1. monoclinic zirconium oxide, Y_Zr–Ta_Zr, charge -1, spin 1/2, about C1 symmetry, nucleus: Ta with 7 O at 2.01 to 2.24 Å, part of the defect and with the most spin: HSE06 (remark: transition-metal guests' couplings missed their lab check; much of the isotropic part may be the PAW potential's error; the PAW potential made test molecules' isotropic parts too large; the orbital term is left out, and may be large; the isotropic part lacks core polarization; in a test radical the isotropic part was over 25% off the all-electron value) isotropic ¹⁸¹Ta hyperfine coupling a -439 MHz